Simulation summary

With r2SCAN meta-GGA, we obtain for a neutral Sc vacancy (site 2 of 2) in Sc8GeAs5 (I-4) (28-atom cell) a mean outward shift of the defect site's first shell of neighbours of -0.029 Å and a largest shift of a host atom of 0.277 Å.